DFT results

Sn4Se3Te, free-standing 2D crystal, in-plane εxx = εyy = +0.75% | SCAN+rVV10 | ionisation energy: 4.60 eV
InGa2TeSe2, free-standing 2D crystal | WC (remark: doubtful) | ionisation energy: 5.20 eV
indium monoselenide (InSe), free-standing 2D crystal, uniaxial Δa/a0 = -0.8%, with a the shortest lattice vector | r²SCAN | ionisation energy: 6.23 eV
Pt3S2Te2Se2, free-standing 2D crystal, in-plane εxx = εyy = +1% | r²SCAN | ionisation energy: 5.45 eV
As5P, free-standing 2D crystal, in-plane εxx = εyy = +0.75% | HSE (remark: doubtful) | ionisation energy: 4.43 eV
BiSbTe3, free-standing 2D crystal, uniaxial Δa/a0 = +1%, with a the shortest lattice vector | HSEsol | ionisation energy: 5.50 eV
Hf2SSe3, free-standing 2D crystal | HSE03 | ionisation energy: 6.12 eV
tin disulfide (SnS2), free-standing 2D crystal, in-plane εxx = εyy = -1.2% | HSE06@PBE | ionisation energy: 7.27 eV
Sb2SeS2, sheet | LAK | ionisation energy: 5.54 eV
hafnium disulfide (HfS2), free-standing 2D crystal | GGA-PBEsol | ionisation energy: 6.31 eV
Hg6TeS3Se2, free-standing 2D crystal, in-plane εxx = εyy = +0.8% | HSE06@PBE (remark: doubtful) | ionisation energy: 5.72 eV
HfZrTi2Se8, sheet | r²SCAN | ionisation energy: 5.66 eV